Computed values

| formula | case | method | isotropic part of the ¹⁷O hyperfine tensor [MHz] | axial component of the ¹⁷O hyperfine tensor, (A∥ − A_iso)/2 [MHz] | CQ(¹⁷O) [MHz] | Voronoi spin population of the atom [electrons] |
|---|---|---|---|---|---|---|
| corundum (Al2O3) | Pt-on-Al substitution, charge 0, spin 1/2, about C1 symmetry, nucleus: O with 3 Al at 1.84 to 1.99 Å and 1 Pt at 2.00 Å, 2.0 Å from the atom with the most spin, mean of 2 alike | PBEsol on HSE06 geometries | -10.2 | -3.20 | -5.02 | 0.017 |